* a-Si3N4 slab terminated by NH2 (4.3 nm⁻²) and NH (4.3 nm⁻²), MoCl5 adsorbed on a full inhibitor layer of 2,2,6,6-tetramethyl-3,5-heptanedione (enol) (bound by Hthd + NH2* → C11H19O2* + NH3; 1.7 per nm²), less one molecule per cell,, simulation cell cross-section 1.16 nm²: transition-state theory on HSE06-D3(BJ)//r²SCAN+rVV10 (remark: not checked against measurements; its electronic state is in doubt; one patch of a glass that a learned potential made; the adsorbed precursor is ionized, so this holds only at about one per cell; the reference layer relaxed to a lower form; the slab has a lower form; with estimated vibrations) molecular desorption activation energy from the local Arrhenius slope at 400 °C 0.93 eV, log10 of the molecular desorption rate constant in s⁻¹ at 250 °C 7.5, log10 of the molecular desorption rate constant in s⁻¹ at 400 °C 9.6, log10 of the molecular desorption rate constant in s⁻¹ at 550 °C 10.8
* acetone adsorbed on bare cubic TaN(100), distorted, molecularly adsorbed at 0.65 per nm²: vdW-DF2 (remark: the same calculation in r2SCAN+rVV10 missed its lab check; the thin slab distorts; the surface is metastable, as it has a lower form) ΔE_ads (negative means binding) -1.72 eV
* atomic I adsorbed on Al-terminated θ-CuAl2(001) precovered with 8.2 Cl per nm², cell cross-section 1.46 nm^2: rev-vdW-DF2 (remark: the surface itself rearranges; the layer rearranges into a higher form than its reference, and a lower one may exist) q_Bader(ads) -0.60 e, change in work function due to adsorption 0.03 eV, highest harmonic wavenumber of the adsorbate 122 cm⁻¹
* low-density non-crystalline InGaZnO4 (mass density 4.75 g/cm³), O atom (neighbours Ga at 1.82 Å (which has 4 O), Zn at 1.97 Å (4 O), Zn at 2.03 Å (4 O); H at 2.29 Å; 2.29 Å from the defect) at an O vacancy holding one H (charge -1; as H on metal; the missing O was bonded to 3 In; nearest metals In at 1.6 Å, In at 1.9 Å, In at 2.1 Å, Zn at 3.0 Å and Zn at 3.3 Å): HSE06 on r²SCAN geometries (remark: such values missed their lab check; a learned potential made the glass; it may ionize in a larger cell; metals trap two of the electrons, and in HSE06 such forms are almost never as stable as charge +1; the sign means little, as η is near 1) ¹⁷O quadrupolar coupling constant C_Q 5.28 MHz, η_Q 0.90
* t-phase ZrO2 (space group P42/nmc) with 6.25 cation% Ti, ε_xx = ε_yy = -3% referred to the polar phase's (001) plane, this phase's own lowest-energy orientation, one SQS realization, Zr30Ti2O64: DFT-r2SCAN (remark: the same calculation in r2SCAN+rVV10 missed its lab check) mean static relative permittivity at constant strain 41.9, static relative permittivity perpendicular to the film (constant strain, fourfold axis normal to the film) 18.2, lowest principal static dielectric constant at constant strain 18.1, intermediate principal static κ at fixed strain 49.6, largest principal static dielectric constant at fixed strain 57.9
* gas-phase dissociative electron attachment e⁻ + Mg(OH)(OEt) → Mg(OH) + OEt⁻: PBE0-D3(BJ)//ωB97X-D3(BJ) (remark: not checked against measurements) thermochemical threshold at 0 K 2.28 eV
* SiOCH, modeled as methylated amorphous SiO2 with 2.8 Si-CH3 and 1.4 OH per nm², GeCl4 adsorbed, simulation cell cross-section 1.45 nm²: r²SCAN+rVV10 (remark: one patch of a glass that a learned potential made; the slab may have a lower form) adsorption-induced change in cell dipole moment, positive with the positive end outward 0.02 e Å, zero-point energy correction to the adsorption energy 0.01 eV, harmonic adsorption entropy at 250 °C and 1 bar -150 J/(mol K)
* H-terminated Si(100)-(2×1), one H per surface dimer atom, reaction Si-H* + SiH2I2 → Si-I* + SiH3I, A = 1.18 nm², P = 10 Pa: transition-state theory on ωB97M-V//r²SCAN+rVV10 (remark: r2SCAN+rVV10 missed its lab check on sticking probabilities) log10(r_net / s⁻¹) per site at 150 °C, competing reactions neglected -13.3, log10(r_net / s⁻¹) per site at 250 °C, competing reactions neglected -10.7, log10(r_net / s⁻¹) per site at 350 °C, competing reactions neglected -9.0, log10(r_net / s⁻¹) per site at 450 °C, competing reactions neglected -7.7
* thallium interstitial in hydrogenated SiCN glass, 39 at.% hydrogen, charge +3, Fermi level at the gap centre, ⟨lowest-energy site⟩ averaged over the simulation cells: PBEsol on r²SCAN geometries (remark: not checked against measurements; the glass is a bond-switching model) formation energy in the Tl-rich limit (bulk Tl reference) 5.78 eV, formation energy with μ_Tl set to the energy of an isolated Tl atom 3.40 eV
* 4H-silicon carbide, complex of N on the C site and P on the C site, 4H polytype, charge +1, spin 1/2, on the hexagonal site of C and the hexagonal site of C, about C1 symmetry, nucleus: Si with 3 C at 1.86 to 1.87 Å and 1 N at 1.88 Å, 3.14 Å from the atom with the most spin: DFT-HSE06 (remark: sensitive to the k-mesh; rough, as it's sensitive to the k-mesh; the isotropic part lacks core polarization) ²⁹Si principal hyperfine coupling constant (smallest in magnitude) -19.3 MHz, ²⁹Si A-tensor principal component of second-largest magnitude -19.6 MHz, largest-magnitude principal value of the ²⁹Si hyperfine tensor -26.4 MHz
* RhSi (rhodium silicide) (Pnma, #62), N interstitial defect, at 1 bar N2, assuming no compound formation: PBEsol on rescaled r²SCAN geometries (remark: not checked against measurements) log10 of the nitrogen solubility (atoms per host atom) at 100 °C -31.7, log10 of the nitrogen solubility (atoms per host atom) at 400 °C -19.8, log10 of the nitrogen solubility (atoms per host atom) at 800 °C -14.2
* La-doped wurtzite AlN with La on 16.7% of cation sites, fully relaxed, single Al40La8N48 SQS, single domain: DFT-HSE06 (remark: not checked against measurements) elastic constant C11 289 GPa, elastic constant C12 131 GPa, elastic constant C13 105 GPa, elastic constant C33 306 GPa, elastic constant C44 81 GPa
* Kr + Xe system (two neutral atoms in free space), unrestricted formalism, lowest electronic state obtained: scalar-relativistic MP2 (remark: unlike r2SCAN's) N_α − N_β at R = 1.3 Å 0.00
* OH-terminated wz-CoO(0001), 5.7 bridge-bonded OH per nm², a model for cobalt's native oxide, reaction [C5H7O2]* + Hf(NMe2)4 → NMe2* + [C5H7O2]Hf(NMe2)3* (Hf(NMe2)4 = tetrakis(dimethylamido)hafnium) at a full inhibitor layer of acetylacetone (enol) (bound by Hacac + OH* → C5H7O2* + H2O; 2.8 per nm²), simulation cell cross-section 1.40 nm²: optB88-vdW//r²SCAN+rVV10 (remark: not checked against measurements; a higher saddle may lie on the way; an unconfirmed saddle; other bonds change too; this method nearly closes the oxide's gap) transition-state energy relative to the separated reactants 2.35 eV, reaction barrier from the adsorbed state 3.29 eV
* the aqueous cleavage of the Si-O bond of SiH-O at a corner of the cage Si4O6, whose other corners bear H (a cluster model of hydrogen silsesquioxane) by water, 3 further explicit waters, in pure water, associative path: ωB97M-V/C-PCM//B3LYP-D4 (remark: this method missed its lab check; in ωB97M-V/SMD it lies below a neighboring minimum, so is no barrier from that side) ΔG‡ of TS2 (2 H transfers) measured from the separated reactants at 25 °C 60.5 kJ/mol, G_rel of TS3 (breaking Si···O bond, 2 H transfers, zero at separated reactants, 25 °C) 63.2 kJ/mol
* beta-gallia, interstitial Zn diffusion, path: the lowest for long-range travel along one line, charge +2: DFT-r2SCAN (remark: a rival form or path lies close; an unconfirmed saddle; not checked against measurements) lowest principal value of the elastic dipole difference, saddle point minus orientation-averaged ground state (positive = expansive) -14.5 eV, intermediate principal value of the saddle-point elastic dipole tensor relative to the orientation-averaged ground state (positive = expansive) -2.6 eV, highest principal value of the activation elastic dipole tensor (saddle point minus orientation-averaged ground state, positive for expansion) 4.5 eV
* WF6 on the bare (001) surface of TiSi2 in the C54 structure, molecularly adsorbed at 0.64 per nm²: r²SCAN+rVV10 (remark: not checked against measurements; the thin slab distorts; the surface is metastable, as it has a lower form; at best metastable, as a reacted form is lower in r2SCAN+rVV10) ΔE_ads (negative means binding) -3.15 eV
* bare hexagonal La2O3(0001), reaction SiMe3(NMe2) → SiMe3* + NMe2* (dissociative adsorption), periodic surface cell, 1.20 nm²: rev-vdW-DF2//r²SCAN+rVV10 (remark: not checked against measurements) adsorption energy of the reactant before it reacts (negative values mean binding) -0.78 eV, reaction energy relative to the separated reactants -0.86 eV, reaction energy at the most stable site found, from separated reactants to product -0.88 eV
* N absorbed interstitially just under the (110) surface of Mo, N coverage 5.3 atoms/nm² (3 per cell), most weakly bound atom at its most stable site 2.15–4.3 Å below the surface, the rest staying adsorbed: rev-vdW-DF2 N height above the topmost atoms of the clean surface -3.19 angstrom, distance between N and the closest Mo atom 1.98 angstrom, shortest distance from this nitrogen atom to another nitrogen atom of the layer 4.67 angstrom, Bader charge of the nitrogen atom -1.44 e
* TiB2 (P6/mmm), O migration by the interstitial mechanism, in the slowest direction, along [001]: r²SCAN+rVV10 + harmonic transition-state theory on rescaled r²SCAN geometries and vibrations (remark: not checked against measurements; most of the impurity would be trapped at vacancies, so a measured diffusivity would be lower) common logarithm of the diffusion constant in m² s⁻¹ at 100 °C -20.3, common logarithm of the diffusion constant in m² s⁻¹ at 400 °C -13.7, common logarithm of the diffusion constant in m² s⁻¹ at 800 °C -10.7, activation energy for diffusion from the Arrhenius slope at 400 °C 1.08 eV, base-10 logarithm of the Arrhenius prefactor for diffusion in m²/s at 400 °C -5.6
* gas-phase oxidative addition Ir(MeCp) + HI → IrH(MeCp)I: ωB97X-D3(BJ) entropy change of the reaction at 298 K and 1 bar -161.4 J/(mol K), ΣZPE(products) − ΣZPE(reactants) 14.1 kJ/mol
* an isolated pair of neutral Ag and La atoms, lowest electronic state found, relative to the separate atoms: scalar-relativistic PBE0 (remark: not checked against measurements) potential energy of interaction with the atoms 2.4 Å apart -0.801 eV
* an adatom of H on free-standing monolayer 1T-SnS2: dielectric-dependent range-separated hybrid r²SCAN q at E_F = E_VBM + E_g/2 1 e, largest stable q (signed) 1 e, minimum stable charge state -1 e
* Ni in place of one Si atom 4.6 Å below the Si-terminated NiSi2(111) surface: r²SCAN+rVV10 on rescaled rev-vdW-DF2 geometries (remark: the same calculation in rev-vdW-DF2 missed its lab check on pure metals) energy change on replacing one Si with Ni (solid Si and ferromagnetic solid Ni reservoirs) -0.34 eV